Computed values

At the CHGNet 0.3.0 (machine-learned potential) level, CuAsF₄ [Cmmm] (at 6 gigapascals) (remark: doubtful: it relaxed to a cell whose proportions differ from the given one's by over 8%) shows an average volume per atom of 12.8 Å³ per atom.